Computed values

Within GGA-PBEsol, Sc4Au2CuGa [R-3m] is found to have a lowest q = 0 optical phonon frequency ν<sub>opt</sub> (minus sign if imaginary) of 50.88 1/cm.
Pd<sub>7</sub>Mo [I4/mmm] was studied in MEAM (force field), where its lowest q = 0 optical phonon frequency ν<sub>opt</sub> (minus sign if imaginary) equals 94.19 1/cm.
Within SevenNet-l3i5 (machine-learned potential), NbHf<sub>2</sub>Sc<sub>3</sub>N<sub>6</sub> [C2/m] is found to have a lowest q = 0 optical phonon frequency ν<sub>opt</sub> (minus sign if imaginary) of 122.5 1/cm.
Within GGA-PBEsol, Nb<sub>2</sub>YO<sub>6</sub> [C2/m] is found to have a lowest q = 0 optical phonon frequency ν<sub>opt</sub> (minus sign if imaginary) of 77.69 1/cm.
Zr<sub>5</sub>Sc<sub>4</sub> [I4/mmm] was studied in PET-OMAD-S (machine-learned potential), where its lowest q = 0 optical phonon frequency ν<sub>opt</sub> (minus sign if imaginary) equals 96.24 1/cm.
In<sub>2</sub>Ni<sub>6</sub>C [Fm-3m] was studied in PET-OMat-S (machine-learned potential), where its lowest q = 0 optical phonon frequency ν<sub>opt</sub> (minus sign if imaginary) equals 88.63 1/cm.
Within PET-MAD-S 1.6 (machine-learned potential), Ga<sub>3</sub>NPSb [Imm2] is found to have a lowest q = 0 optical phonon frequency ν<sub>opt</sub> (minus sign if imaginary) of 58.64 1/cm.
Within GGA-PBEsol, Hf2CrRh [P4/mmm] is found to have a lowest q = 0 optical phonon frequency ν<sub>opt</sub> (minus sign if imaginary) of 89.40 1/cm.
Cu<sub>2</sub>Ni<sub>7</sub> [P-62m] was studied in MACE-MPA-0 (machine-learned potential), where its lowest q = 0 optical phonon frequency ν<sub>opt</sub> (minus sign if imaginary) equals 56.08 1/cm.
Bi<sub>3</sub>Sr<sub>4</sub>Ba<sub>2</sub>O<sub>2</sub> [I4/mmm] was studied in GGA-PBEsol, where its lowest q = 0 optical phonon frequency ν<sub>opt</sub> (minus sign if imaginary) equals 29.32 1/cm.
Al5P2As2Sb [Cm] was studied in PET-OMAD-S (machine-learned potential), where its lowest q = 0 optical phonon frequency ν<sub>opt</sub> (minus sign if imaginary) equals 64.85 1/cm.
Ag<sub>8</sub>LaTe<sub>6</sub> [R-3] was studied in GGA-PBEsol, where its lowest q = 0 optical phonon frequency ν<sub>opt</sub> (minus sign if imaginary) equals 16.56 1/cm.